Computed values

At the an optimally tuned hybrid (PBE-based, with a spin-orbit correction) level, thallium(I) iodide (TlI) (space group Cmcm, No. 63) shows a theoretical excess of the least direct gap over the band gap, by the optimally tuned hybrid of 0.11 eV.